Calculated properties

According to DFT (r2SCAN), germanium-doped P6₃mc GaN with 1.39% substitution on the gallium sublattice (6.1×10²⁰ dopant atoms/cm³) (periodic array of neutral dopants, at the undoped r2SCAN lattice, no spin-orbit coupling) (remark: the same calculation in HSE06 missed its lab check) has an optical effective mass along the c axis (undoped host, rigid bands, same electron concentration) of 0.343 m0 and an optical effective mass perpendicular to the c axis (undoped host, rigid bands, same electron concentration) of 0.386 m0. At the LAK on r²SCAN geometries level, Sb-substituted 4H-SiC (P63mc, 2.08% of Si atoms replaced, dopant density 1.0×10²¹ cm⁻³) (periodic array of neutral dopants, site beside 4 C (hexagonal), at the undoped r2SCAN lattice, site symmetry 3m, no spin-orbit coupling) (remark: the same calculation in HSE06 missed its lab check; another form is close in energy, and other methods may prefer it) shows an optical effective mass along the c axis (undoped host, rigid bands, same electron concentration) of 0.625 m0 and an optical effective mass perpendicular to the c axis (undoped host, rigid bands, same electron concentration) of 0.387 m0. At the DFT (r2SCAN) level, F-doped InGaZnO4 (R3m, 2.78% of O sites substituted, 1.4×10²¹ cm⁻³) (crystal with Ga and Zn in separate layers, periodic array of neutral dopants, site beside 1 Ga and 3 Zn, at the undoped r2SCAN lattice, site symmetry m, no spin-orbit coupling) (remark: the same calculation in HSE06 missed its lab check; another form is close in energy, and other methods may prefer it) shows an optical effective mass along the c axis (undoped host, rigid bands, same electron concentration) of 0.519 m0 and an optical effective mass perpendicular to the c axis (undoped host, rigid bands, same electron concentration) of 0.444 m0. At the HSE06 on r²SCAN geometries level, Hf-doped InGaZnO4 (R3m, 11.1% of In sites substituted, 1.4×10²¹ cm⁻³) (crystal with Ga and Zn in separate layers, periodic array of neutral dopants, at the undoped r2SCAN lattice, site symmetry m, no spin-orbit coupling) (remark: this method missed its lab check; another form is close in energy, and other methods may prefer it) shows an optical effective mass along the c axis (undoped host, rigid bands, same electron concentration) of 0.534 m0 and an optical effective mass perpendicular to the c axis (undoped host, rigid bands, same electron concentration) of 0.424 m0. At the LAK on r²SCAN+rVV10 geometries level, 2H-WSe2 (P63/mmc) substitutionally doped with tantalum to 3.2×10²⁰ cm⁻³ (2% of the tungsten sites) (bulk layered crystal, periodic array of neutral dopants, at the undoped r2SCAN+rVV10 lattice, no spin-orbit coupling) (remark: the same calculation in HSE06 missed its lab check) shows a m*_opt along c (rigid-band model of the undoped host at the same hole density) of 0.886 m0 and a hole optical effective mass perpendicular to c from the rigid bands of the pristine host at equal carrier density of 0.801 m0. At the r²SCAN on r²SCAN+rVV10 geometries level, 2H-WS2:V (P63/mmc, [V] = 7.7×10²⁰ cm⁻³, 4.17% of W sites) (bulk layered crystal, periodic array of neutral dopants, at the undoped r2SCAN+rVV10 lattice, no spin-orbit coupling) (remark: the same calculation in HSE06 missed its lab check) shows a m*_opt along c (rigid-band model of the undoped host at the same hole density) of 0.957 m0 and a hole optical effective mass perpendicular to c from the rigid bands of the pristine host at equal carrier density of 0.728 m0. According to LAK on r²SCAN geometries, ZnO:Sb (P63mc, [Sb] = 1.2×10²¹ cm⁻³, 2.78% of Zn sites) (periodic array of neutral dopants, at the undoped r2SCAN lattice, site symmetry 3m, no spin-orbit coupling) (remark: the same calculation in HSE06 missed its lab check; another form is close in energy, and other methods may prefer it) has an optical effective mass along the c axis (undoped host, rigid bands, same electron concentration) of 0.458 m0 and an optical effective mass perpendicular to the c axis (undoped host, rigid bands, same electron concentration) of 0.475 m0. At the TASK on r²SCAN geometries level, 4H-SiC (P63mc) at a substitutional P doping level of 7.6×10²⁰/cm³ (1.56% of Si lattice sites) (periodic array of neutral dopants, site beside 4 C (quasi-cubic), at the undoped r2SCAN lattice, site symmetry 3m, no spin-orbit coupling) (remark: the same calculation in HSE06 missed its lab check; another form is close in energy, and other methods may prefer it) shows an optical effective mass along the c axis (undoped host, rigid bands, same electron concentration) of 0.497 m0 and an optical effective mass perpendicular to the c axis (undoped host, rigid bands, same electron concentration) of 0.373 m0. According to TASK on r²SCAN+rVV10 geometries, 2H-MoSe2 (P63/mmc) substitutionally doped with tantalum to 5.0×10²⁰ cm⁻³ (3.12% of the molybdenum sites) (bulk layered crystal, periodic array of neutral dopants, at the undoped r2SCAN+rVV10 lattice, no spin-orbit coupling) (remark: the same calculation in HSE06 missed its lab check) has a m*_opt along c (rigid-band model of the undoped host at the same hole density) of 1.30 m0 and a hole optical effective mass perpendicular to c from the rigid bands of the pristine host at equal carrier density of 0.833 m0. At the LAK on r²SCAN geometries level, Zr-doped InGaZnO4 (R3m, 11.1% of Zn sites substituted, 1.4×10²¹ cm⁻³) (crystal with Ga and Zn in separate layers, periodic array of neutral dopants, at the undoped r2SCAN lattice, no spin-orbit coupling) (remark: the same calculation in HSE06 missed its lab check) shows an optical effective mass along the c axis (undoped host, rigid bands, same electron concentration) of 0.957 m0 and an optical effective mass perpendicular to the c axis (undoped host, rigid bands, same electron concentration) of 0.535 m0. At the HSE06 on r²SCAN geometries level, N-substituted 4H-SiC (P63mc, 2.08% of C atoms replaced, dopant density 1.0×10²¹ cm⁻³) (periodic array of neutral dopants, site beside 4 Si (quasi-cubic), at the undoped r2SCAN lattice, site symmetry 3m, no spin-orbit coupling) (remark: this method missed its lab check; another form is close in energy, and other methods may prefer it) shows an optical effective mass along the c axis (undoped host, rigid bands, same electron concentration) of 0.616 m0 and an optical effective mass perpendicular to the c axis (undoped host, rigid bands, same electron concentration) of 0.364 m0. According to HSE06 on r²SCAN geometries, GaN:Sn (P63mc, [Sn] = 1.2×10²¹ cm⁻³, 2.78% of Ga sites) (periodic array of neutral dopants, at the undoped r2SCAN lattice, no spin-orbit coupling) (remark: this method missed its lab check) has an optical effective mass along the c axis (undoped host, rigid bands, same electron concentration) of 0.413 m0 and an optical effective mass perpendicular to the c axis (undoped host, rigid bands, same electron concentration) of 0.465 m0. According to TASK on r²SCAN geometries, Hf-doped InGaZnO4 (R3m, 11.1% of Zn sites substituted, 1.4×10²¹ cm⁻³) (crystal with Ga and Zn in separate layers, periodic array of neutral dopants, at the undoped r2SCAN lattice, no spin-orbit coupling) (remark: the same calculation in HSE06 missed its lab check) has an optical effective mass along the c axis (undoped host, rigid bands, same electron concentration) of 1.08 m0 and an optical effective mass perpendicular to the c axis (undoped host, rigid bands, same electron concentration) of 0.531 m0. At the DFT (r2SCAN) level, B-substituted 4H-SiC (P63mc, 2.08% of Si atoms replaced, dopant density 1.0×10²¹ cm⁻³) (periodic array of neutral dopants, site beside 4 C (hexagonal), at the undoped r2SCAN lattice, site symmetry 3m, no spin-orbit coupling) (remark: the same calculation in HSE06 missed its lab check; another form is close in energy, and other methods may prefer it) shows a m*_opt along c (rigid-band model of the undoped host at the same hole density) of 1.02 m0 and a hole optical effective mass perpendicular to c from the rigid bands of the pristine host at equal carrier density of 1.11 m0. According to DFT (r2SCAN), Si3Ge in the P-4m2 structure with 1.56% substitution of Ge by In (1.9×10²⁰ cm⁻³) (ordered alloy, periodic array of neutral dopants, at the undoped r2SCAN lattice, no spin-orbit coupling) (remark: the same calculation in HSE06 missed its lab check) has a m*_opt along c (rigid-band model of the undoped host at the same hole density) of 0.312 m0 and a hole optical effective mass perpendicular to c from the rigid bands of the pristine host at equal carrier density of 0.317 m0. According to r²SCAN on r²SCAN+rVV10 geometries, 2H-WSe2 (P63/mmc) substitutionally doped with phosphorus to 5.0×10²⁰ cm⁻³ (1.56% of the selenium sites) (bulk layered crystal, periodic array of neutral dopants, at the undoped r2SCAN+rVV10 lattice, no spin-orbit coupling) (remark: the same calculation in HSE06 missed its lab check) has a m*_opt along c (rigid-band model of the undoped host at the same hole density) of 1.22 m0 and a hole optical effective mass perpendicular to c from the rigid bands of the pristine host at equal carrier density of 0.778 m0.